## O3/H(1 ML, fcc)/Ru(0001), coverage 0.99 per nm², intact
r2SCAN+rVV10 results
remark: at best metastable, as a reacted form is lower in r2SCAN+rVV10; a bond of the surface opens
length of the shortest adsorbate-to-surface O-Ru bond: 2.02 angstrom
largest change in O-O bond length on adsorption: 0.162 angstrom

## AlN (wurtzite), Ca content 16.7% and Ti content 16.7% of cation sites, stress-free, one quasi-random Al32Ca8Ti8N48 cell, single domain
HSE06 results
remark: the same calculation in r2SCAN+rVV10 missed its lab check
piezoelectric charge coefficient (d33): 9.0 pm/V
piezoelectric charge coefficient (d31): -3.9 pm/V
piezoelectric charge coefficient (d15): -3.1 pm/V
thin-film piezoelectric coefficient d33,f along c, substrate-clamped: 5.42 pm/V

## amorphous InGaZnO4, Ga atom (neighbours O at 1.84, 1.84 and 1.94 Å; H at 1.54 Å; nearest metal Ga at 3.04 Å; 1.54 Å from the defect) at an O vacancy holding two H (charge 0; as two H on metals; the missing O was bonded to 2 In and 1 Ga; nearest metals In at 2.0 Å, Ga at 2.0 Å, In at 2.9 Å, Ga at 3.6 Å and Ga at 3.9 Å)
LAK ΔSCF on r2SCAN geometries results
remark: not checked against measurements; a learned potential made the glass; includes a lasting rearrangement of the glass
core-electron binding energy shift ΔCEBE of Ga 2p from the Ga mean in the defect-free film: -0.31 eV

## otherwise H-terminated Ge(001)-(2×1), reaction SiH2* → Si* + H2(g) (elimination from an adsorbed fragment; the group's H leaves with one of its own H atoms) bridging the two atoms of one dimer (Ge and Ge), 2.56 nm² cell
r2SCAN+rVV10 results
remark: not checked against measurements
ΔE_rxn (separated products): 1.50 eV
ΔE_rxn (adsorbed products, before desorption): 1.47 eV
energy needed to release the adsorbed product into the gas phase: 0.03 eV

## amorphous WO3 slab with a surface OH density of 4.1 per nm², modeling the native oxide on tungsten, reaction O-H* + MoO2Cl2 → O-MoO2Cl* + HCl at a full inhibitor layer of (dimethylamino)trimethylsilane (bound by SiMe3(NMe2) + H* → SiC3H9* + C2H7N; 2.7 per nm²), 1.46 nm² cell
r2SCAN+rVV10 results
remark: not checked against measurements; from a constrained structure, not a true saddle; one patch of a glass that a learned potential made; the products lie above the transition state
transition-state energy referenced to the reactants at infinite separation: 0.89 eV
E_TS(inhibited) − E_TS(uninhibited), each at its best site: 1.18 eV

## reaction Ti(N(CH3)2)2(NH2)(Cp)* → Ti(N(CH3)2)2Cp(NH)* + H* on N/Ti-terminated TiN(100)
harmonic transition-state theory on r2SCAN+rVV10//rev-vdW-DF2 results
remark: the same calculation in rev-vdW-DF2 missed its lab check on barriers
log10 of the forward rate coefficient in s⁻¹ at 200 °C: 1.9
log10 of the forward rate coefficient in s⁻¹ at 300 °C: 3.8
log10 of the forward rate coefficient in s⁻¹ at 400 °C: 5.2
log₁₀(k_−1/s⁻¹), reverse step, per site with θ = 1 for each reacting adsorbate, T = 300 °C: 4.5

## amorphous SiO2 with 4.1 OH per 100 Å² of surface, reaction O-H* + HfCpCl3 → O-Hf(C5H5)Cl2* + HCl (HfCpCl3 = trichloro(cyclopentadienyl)hafnium) at a full inhibitor layer of bis(dimethylamino)dimethylsilane (bound by SiMe2(NMe2)2 + H* → SiC4H12N* + C2H7N; 2.1 per nm²), less one molecule per cell,, 1.45 nm² cell, gas at 10 Pa
transition-state theory on optB88-vdW//r2SCAN+rVV10 results
remark: not checked against measurements; one patch of a glass that a learned potential made; the reference layer relaxed to a lower form; the slab has a lower form; with estimated vibrations
log10 of the net rate per site in s⁻¹ at 150 °C, for this reaction in the absence of competing ones: 2.0
log10 of the net rate per site in s⁻¹ at 250 °C, for this reaction in the absence of competing ones: 1.4
log10 of the net rate per site in s⁻¹ at 350 °C, for this reaction in the absence of competing ones: 1.0

## free pair of neutral sulfur and chromium atoms, lowest electronic state found, relative to the separate atoms
scalar-relativistic CCSD(T) results
remark: not checked against measurements
interatomic potential at 0.2 Å: 7415.3 eV
interatomic potential at 0.25 Å: 4753.8 eV
interatomic potential at 0.3 Å: 3121.8 eV
interatomic potential at 0.35 Å: 2120.6 eV
interatomic potential at 0.4 Å: 1496.8 eV
interatomic potential at 0.45 Å: 1084.8 eV

## gas-phase dissociative ionization e⁻ + GeH2(OMe)2 → GeH(OMe)2⁺ + H + 2 e⁻
r2SCAN-D4//ωB97X-D3(BJ) results
remark: not checked against measurements
thermodynamic energy threshold E_thr at 0 K: 10.47 eV

## bare W(110) surface, inhibitor layer of butyltrihydroxysilane (bound by Si(nBu)(OH)3 → SiC4H11O3* + ½ H2), 1.48 nm² cell, 0.7 molecules per nm²
r2SCAN+rVV10 results
work function (WF): 4.29 eV

## wurtzite gallium mononitride (P6_3mc), H_i-P_N pair, charge 0, spin 1/2, about Cs symmetry, nucleus: N with 4 Ga at 1.94 to 1.96 Å, 4.93 Å from the atom with the most spin
r2SCAN on HSE06 geometries results
remark: this charge is never the stable one
e²Qq/h (¹⁴N): 0.36 MHz
integrated spin magnetization in the atom's Voronoi volume: 0.042 electrons

## gas-phase ion-pair formation e⁻ + Ru(CO)(PMe3) → Ru(PMe3)⁻ + CO⁺ + e⁻
r2SCAN-D4//ωB97X-D3(BJ) results
remark: not checked against measurements; a ground state's spin is unsure
thermodynamic energy threshold E_thr at 0 K: 15.86 eV

## wurtzite beryllium monoxide (P6_3mc), In_Be, charge +1
PBEsol results
remark: from a small supercell, whose images affect the defect strongly
In–O distance to the 3 nearest O neighbors: 1.96 angstrom
stretching force constant between indium and each of its 3 nearest oxygen atoms: 18.8 eV/Å²
interatomic distance r(In–O) to the 4th closest O atom: 1.97 angstrom
bond-stretching force constant k between In and its 4th closest O atom: 17.0 eV/Å²

## Ga-substituted polar orthorhombic Hf0.5Zr0.5O2 with Ga on 6.25% of cation sites and 1.56% of the O sites vacant to compensate it, (001) film at -3% biaxial strain, one quasi-random Hf15Zr15Ga2O63 cell, uniform polarization reversal through the tetragonal structure
r2SCAN+rVV10 results
remark: this method missed its lab check; real films switch at far lower fields
forward intrinsic coercive field (maximum-slope estimate from the switching path): 11.0 MV/cm
E_c (intrinsic, max. path slope, backward): 10.0 MV/cm

## substitutional Hf_Zr defect at the (100) 180° domain wall of Pca2_1 ZrO2, with the tetragonal pattern kept and the polar layers in register, charge 0, defect at (0, 0, 0) of the non-polar parent's cell, one defect per 51 Å² of wall, wall moving with oxygen staying in its cation tetrahedron
r2SCAN on r2SCAN+rVV10 geometries results
remark: not checked against measurements; depends on the cell's width
barrier to domain-wall motion in the defect-free reference, same wall area: 0.182 eV

## wurtzite AlN doped with 8.33% La on the cation sites, (0001) film at -3% biaxial strain, one quasi-random Al44La4N48 cell, lowest unconstrained path found for polarization reversal in 48 formula units
r2SCAN+rVV10 results
cell volume per cation at the saddle point: 21.99 Å³
lattice parameter ratio c/a of the transition-state structure: 1.731
calculated energy gap (at the transition state): 2.95 eV

## wurtzite CdS (P63mc), O on S's site
DD-RSH-CAM results
remark: a charge may not be stable
charge-state transition level (2+/0) referenced to the VBM: 0.24 eV
charge-state transition level (2+/0) under the CBM: 2.57 eV

## tetragonal (P42/nmc) ZrO2 with Ga on 6.25% of the cation sites and compensating vacancies on 1.56% of the O sites, clamped to the polar phase's (001) plane at -3% biaxial strain, in its own lowest orientation, one quasi-random Zr30Ga2O63 cell
LDA results
remark: not checked against measurements
pseudocubic lattice parameter, shortest axis: 4.857 angstrom
intermediate edge length of the pseudocubic cell: 5.041 angstrom
long-axis lattice parameter of the pseudocubic cell: 5.155 angstrom

## Cu⁻ + OH channel in DEA to Cu(OH) in the gas phase
CCSD(T)//ωB97X-D3(BJ) results
remark: not checked against measurements
thermodynamic energy threshold E_thr at 0 K: 2.01 eV

## model 3 of SiO2 on polar 4H-SiC surfaces, C atom (bonded to 4 Si at 1.83 to 2.06 Å; 1.8 Å from the defect's centre; 1.1 Å into the 4H-SiC from the interface at the Si face (0001) of 4H-SiC) at a Si dangling bond (backed by three C) (charge +1; 1.0 Å into the 4H-SiC from the interface at the Si face (0001) of 4H-SiC) in a stack
r2SCAN ΔSCF on HSE06 geometries results
remark: atoms' shifts narrowly missed their lab check; one small model of the interface
ΔE_B(C 1s) relative to the mean E_B inside the 4H-SiC without the defect: 1.38 eV

## Al1 Ir1(210) surface (Pm-3m), outer planes as cut: Al/Ir/Al/Ir at depths of 0.0/0.7/1.3/2.0 Å
RPBE//rev-vdW-DF2 results
remark: not checked against measurements
surface energy per unit area (at mid-range chemical potentials): 1.79 J/m^2

## rutile (titanium(IV) oxide), H_i-v_O pair, charge +1, C2v symmetry, local vibrational mode: the highest of 2
PBEsol at r2SCAN's lattice results
remark: the perfect host has unstable modes in r2SCAN; the H fills the vacancy
harmonic vibrational frequency (78-site supercell, single k-point): 1113 cm-1

## gas-phase reaction ZnMe(NiPr2) → ZnHMe + iPrN=CMe2
r2SCAN-D4//PBE0-D3(BJ) results
remark: not checked against measurements
enthalpy of activation at 298 K (one step): 149.0 kJ mol⁻¹

## monoclinic hafnium(IV) oxide (P2_1/c), In_i, in the lowest form on its migration path
HSE06 results
remark: a rival form or path lies close; not checked against measurements
minimum eigenvalue of the elastic dipole tensor P(q = +1), electron chemical potential at the VBM (positive for a defect that expands the host): 11.9 eV
intermediate principal component of the defect elastic dipole in charge state +1, Fermi energy at the valence-band maximum, positive for a defect that expands the host: 22.9 eV
P_max(q = +1, E_F = E_VBM), largest eigenvalue of the elastic dipole tensor (positive = expansion): 29.8 eV